We ran DFT-PBEsol on CuGa2AsTe2 (I-4m2) and found that its elastic stiffness constant C44 is 38.91 GPa, its Voigt-Reuss-Hill Poisson ratio ν_VRH is 0.287, its aggregate compressional wave velocity V_P is 4.119 km s⁻¹, its transverse acoustic velocity v_T in polycrystalline form is 2.251 km s⁻¹ and its θ_D from the mean sound velocity is 254.3 K. We ran PET-OMAD-S (machine-learned potential) on CaRhGe3 (I4mm) and found that its elastic stiffness constant C44 is 25.80 GPa, its Voigt-Reuss-Hill Poisson ratio ν_VRH is 0.394, its aggregate compressional wave velocity V_P is 4.279 km s⁻¹, its transverse acoustic velocity v_T in polycrystalline form is 1.793 km s⁻¹ and its θ_D from the mean sound velocity is 226.6 K. We ran PET-OMat-S (machine-learned potential) on SrPbCu2P2 (P-3m1) and found that its elastic stiffness constant C44 is 34.40 GPa, its Voigt-Reuss-Hill Poisson ratio ν_VRH is 0.264, its aggregate compressional wave velocity V_P is 4.292 km s⁻¹, its transverse acoustic velocity v_T in polycrystalline form is 2.430 km s⁻¹ and its θ_D from the mean sound velocity is 293.4 K. When YCa2SbO6 (R3) is calculated with SevenNet-0 (machine-learned potential), the elastic stiffness constant C44 is 71.49 GPa, the Voigt-Reuss-Hill Poisson ratio ν_VRH is 0.287, the aggregate compressional wave velocity V_P is 6.778 km s⁻¹, the transverse acoustic velocity v_T in polycrystalline form is 3.706 km s⁻¹ and the θ_D from the mean sound velocity is 512.1 K. When Zr2PdGa (P4/mmm) is calculated with SevenNet-l3i5 (machine-learned potential) (remark: doubtful: it relaxed to a cell whose proportions differ from the given one's by over 8%), the elastic stiffness constant C44 is 31.31 GPa, the Voigt-Reuss-Hill Poisson ratio ν_VRH is 0.428, the aggregate compressional wave velocity V_P is 4.333 km s⁻¹, the transverse acoustic velocity v_T in polycrystalline form is 1.540 km s⁻¹ and the θ_D from the mean sound velocity is 195.8 K. We ran MACE-MPA-0 (machine-learned potential) on MnSb2 (I4/mcm) and found that its elastic stiffness constant C44 is 16.54 GPa, its Voigt-Reuss-Hill Poisson ratio ν_VRH is 0.279, its aggregate compressional wave velocity V_P is 3.251 km s⁻¹, its transverse acoustic velocity v_T in polycrystalline form is 1.800 km s⁻¹ and its θ_D from the mean sound velocity is 217.6 K. We ran PET-OMat-S (machine-learned potential) on CuIn4AlS8 (P-42m) and found that its elastic stiffness constant C44 is 25.44 GPa, its Voigt-Reuss-Hill Poisson ratio ν_VRH is 0.260, its aggregate compressional wave velocity V_P is 3.956 km s⁻¹, its transverse acoustic velocity v_T in polycrystalline form is 2.253 km s⁻¹ and its θ_D from the mean sound velocity is 255.2 K. We ran DFT-PBEsol on ordered RbZnAs0.5Sb0.5 (P-6m2) and found that its elastic stiffness constant C44 is 12.77 GPa, its Voigt-Reuss-Hill Poisson ratio ν_VRH is 0.240, its aggregate compressional wave velocity V_P is 3.490 km s⁻¹, its transverse acoustic velocity v_T in polycrystalline form is 2.042 km s⁻¹ and its θ_D from the mean sound velocity is 215.8 K.